TlFeMo2O8 [P-3m1] by r2SCAN+U -> sizes of spin moments (with spin-orbit coupling, Fe) 4.05 μB
AuFe5Pd6 [Immm, no. 71] by r2SCAN -> sizes of spin moments (with spin-orbit coupling, Fe) 3.31 μB, sizes of spin moments (with spin-orbit coupling, Pd) 0.33 μB, net spin moment (with spin-orbit coupling) 17.92 μB per formula unit
Ba2O6OsRb [P21/c, no. 14] by r2SCAN -> sizes of spin moments (with spin-orbit coupling, Os) 0.38 μB, net spin moment (with spin-orbit coupling) 0.93 μB per formula unit
Pt12RhSb3 [P4/mmm, no. 123] by r2SCAN -> sizes of spin moments (with spin-orbit coupling, Rh) 0.42 μB, net spin moment (with spin-orbit coupling) 0.68 μB per formula unit